DFT results

## NbMo<sub>3</sub>S<sub>8</sub> [Imm2, orthorhombic], -1.6% uniaxial strain along [100]
PBE+D3(BJ) results
maximum distance from Nb to its first-shell neighbors: 2.447 Å
average lateral strain: 0.271 %